Simulation summary

Compound; Symmetry; System; Method; Remark; Result
monoclinic HfO2; P21/c; Ba on Hf's site next to interstitial F, charge 0, spin 1/2, about C1 symmetry, nucleus: Hf with 7 O at 2.05 to 2.26 Å, 2.23 Å from the atom with the most spin; DD-PBE0 on HSE06 geometries; "a lower, rearranged state exists; the isotropic part lacks core polarization"; "¹⁷⁷Hf isotropic hyperfine parameter a_iso -12.4 MHz; ¹⁷⁷Hf dipolar HFC A_dip (A∥ = A_iso + 2A_dip) -0.42 MHz"
gallium nitride; -; F substituting for N next to Fe substituting for Ga (FN–FeGa), charge +1, spin 2, about Cs symmetry, nucleus: Ga with 4 N at 1.92 to 1.96 Å, 3.21 Å from the atom with the most spin, mean of 2 alike; r2SCAN on HSE06 geometries; -; "⁶⁹Ga quadrupolar coupling constant C_Q 5.64 MHz; spin density integrated over the atom's Voronoi cell 0.010 electrons"
unsupported (100) nanosheet comprising 8 cationic layers of t-ZrO2 (P42/nmc); -; 3.6 × 3.6 × 5.2 Å cell setting, surface peroxide formed by adding 3 O per face per 37 Å² cell; r2SCAN+rVV10; "not checked against measurements; it may have no barrier to the lower form; only metastable"; "layer-resolved ECoN, cation layer 7 from the higher-E_vac surface 6.7; layer-resolved ECoN, cation layer 8 from the higher-E_vac surface 7.1"
the reaction Ru(PhEt)(chd)* → Ru(cyclo[CH2CHCHCHCHCH])(PhEt)* + H* on Ru(10-15) precovered with 5.9 NH per nm²; -; 1.69 nm² cell, PhEt: ethylbenzene, chd: 1,3-cyclohexadiene; rev-vdW-DF2; "the barrier may be far too high, as the path may not begin at the reactant's lowest pose; the layer rearranges into a higher form than its reference, and a lower one may exist; the search may have missed a lower arrangement of the layer; the barrier may be too low, as DFT didn't follow the whole path"; "length of the breaking C-H bond in the transition state 1.52 angstrom; magnitude of the TS imaginary frequency with the slab atoms held fixed 724 cm⁻¹; net adsorbate charge at the transition state from Bader analysis -0.74 e; zero-point energy contribution to the forward activation barrier -0.09 eV"